DFT results

According to SOGGA, Ag2InH5 (space group Cmcm, No. 63) (remark: doubtful: it includes the strain energy of another functional's geometry) has a formation enthalpy of 0.35 eV atom⁻¹.
According to DFT (r2SCAN), K3OsS4 (space group I4/mmm, No. 139) has a formation enthalpy of -0.69 eV atom⁻¹.
At the DFT (LDA) level, L12 ZrPt3 (space group Pm-3m) shows a formation enthalpy of -1.07 eV atom⁻¹. When ZrPt3 (P63/mmc) is measured, the formation enthalpy is -552 kJ/mol (298 K).
At the DFT (PBEsol) level, ordered Mg2Zr0.5Ti0.5FeRh4 (space group I4/mmm, No. 139) shows a formation enthalpy of -0.51 eV atom⁻¹.
At the MACE-MPA-0 (machine-learned potential) level, Ti3Re8Al (space group P3m1, No. 156) shows a formation enthalpy of -0.15 eV atom⁻¹.
According to DFT (r2SCAN), GaScO3 (space group R3m, No. 160) has a formation enthalpy of -2.69 eV atom⁻¹.
According to MACE-MPA-0 (machine-learned potential), Ga7P4As3 (space group R3m, No. 160) has a formation enthalpy of -0.39 eV atom⁻¹.
According to DFT (LDA), Ag2MgSnS4 (space group I-42m, No. 121) (remark: doubtful: it includes the strain energy of another functional's geometry) has a formation enthalpy of -0.59 eV atom⁻¹.
At the PET-OMat-S (machine-learned potential) level, TbFe4Au (space group F-43m, No. 216) shows a formation enthalpy of -0.07 eV atom⁻¹.
At the mBEEF level, TaPd7 (space group I4/mmm, No. 139) (remark: doubtful: it includes the strain energy of another functional's geometry) shows a formation enthalpy of -0.35 eV atom⁻¹.
At the WC level, In2Al5As6P (space group R3m) (remark: doubtful: it includes the strain energy of another functional's geometry) shows a formation enthalpy of -0.39 eV atom⁻¹.
According to DFT (PBEsol), Sc6Ni2Ga3Sn (space group I4mm, No. 107) has a formation enthalpy of -0.59 eV atom⁻¹.
At the DFT (PBEsol) level, CdGa4Bi4Se (space group R3m, No. 160) shows a formation enthalpy of -0.06 eV atom⁻¹.
According to hybrid DFT (HSE06), Pt2PdMn3 (space group P3m1, No. 156) (remark: not the ground state) has a formation enthalpy of -0.32 eV atom⁻¹.
At the DFT (r2SCAN) level, ZnCu2Ag (space group P4/mmm) shows a formation enthalpy of 0.01 eV atom⁻¹.
According to hybrid DFT (HSE06), Ti2Ir3CuSi4 (space group P-4m2, No. 115) has a formation enthalpy of -0.71 eV atom⁻¹.